| formula | symmetry | method | isotropic Eliashberg Tc [K] | expt. |
|---|---|---|---|---|
| Zr2MoTc | Fm-3m | isotropic Eliashberg theory in r2SCAN | 6.5 | - |
| La2Al | I4/mcm | isotropic Eliashberg theory in PBEsol | 5.6 | - |
| NaAgIn4Pb | P4/mmm | isotropic Eliashberg theory in PBEsol | 3.3 | - |
| EuGe2-type barium disilicide | - | isotropic Eliashberg theory in PBEsol | 0.3 | superconducting temperature 6.8 K (EuGe2 type) |